{"compound": "Ba(OH)(H2O)7⁺ (aq)", "system": "CN 8 dodecahedron, mult. = 1", "method": "B3LYP-D4/C-PCM with no outer waters", "bond length from Ba to hydroxide [Å]": 2.640, "shortest bond length from Ba to water [Å]": 2.803, "longest bond length from Ba to water [Å]": 3.021}